a single Co adatom at a close-packed step of fcc Co(100) was studied in r²SCAN+rVV10, where its energy change on moving from the terrace to the foot of the step equals -0.616 eV.
the isolated Au adatom on Ir(111) at an A step (square microfacet) was studied in PBEsol, where its energy change on moving from the terrace to the foot of the step equals -0.913 eV.
Within PBEsol, a single Pd adatom at an A step (with a square microfacet) of Re(0001) is found to have an energy change on moving from the terrace to the foot of the step of -1.019 eV.
Within RPBE, a single Ta adatom at an A step (with a square microfacet) of Pd(111) (remark: the adatom is metastable, as it's lower once it enters or rearranges the surface; the slab's magnetism may be an artefact) is found to have an energy change on moving from the terrace to the foot of the step of -1.446 eV.
Ta/Pt(111) (single adatom, B step, triangular microfacet) was studied in r²SCAN+rVV10 (remark: the adatom is metastable, as it's lower once it enters or rearranges the surface; the slab's magnetism may be an artefact), where its energy change on moving from the terrace to the foot of the step equals -1.418 eV.
Within PBEsol, a Ru monomer at a close-packed step on V(110) is found to have an energy change on moving from the terrace to the foot of the step of -0.788 eV.
Within r²SCAN+rVV10, a single Al adatom at a B-type step on Al(111) with 50% Zn in the edge row, at every other site (remark: the adatom is metastable, as it's lower once it enters or rearranges the surface; the added element's arrangement is assumed) is found to have an energy change on moving from the terrace to the foot of the step of -0.666 eV.
Within r²SCAN+rVV10, a single Nb adatom at a close-packed step of Rh(100) (remark: the program warned about an electronic state; the slab's magnetism may be an artefact) is found to have an energy change on moving from the terrace to the foot of the step of -0.409 eV.
Pt/Ag(111) (single adatom, B step, triangular microfacet) was studied in r²SCAN+rVV10 (remark: the adatom is metastable, as it's lower once it enters or rearranges the surface), where its energy change on moving from the terrace to the foot of the step equals -1.000 eV.
Ag/Mg(0001) (single adatom, B step, triangular microfacet) was studied in r²SCAN+rVV10 (remark: the adatom is metastable, as it's lower once it enters or rearranges the surface), where its energy change on moving from the terrace to the foot of the step equals -0.710 eV.
a single Nb adatom at a close-packed step of Nb(110) was studied in r²SCAN+rVV10 (remark: the slab's magnetism may be an artefact), where its energy change on moving from the terrace to the foot of the step equals -1.227 eV.
Within r²SCAN+rVV10, a Bi monomer at a close-packed step on Mo(110) (remark: the slab's magnetism may be an artefact) is found to have an energy change on moving from the terrace to the foot of the step of -0.474 eV.
Sn/Hf(0001) (single adatom, B step, triangular microfacet) was studied in RPBE (remark: the program warned about an electronic state), where its energy change on moving from the terrace to the foot of the step equals -0.572 eV.
Within r²SCAN+rVV10, the isolated Au adatom on Os(0001) at an A step (square microfacet) is found to have an energy change on moving from the terrace to the foot of the step of -0.969 eV.
Within r²SCAN+rVV10, a single Ru adatom at an A step (with a square microfacet), with Mn in every third site of its edge, of Ru(0001) (remark: the added element's arrangement is assumed) is found to have an energy change on moving from the terrace to the foot of the step of -1.121 eV.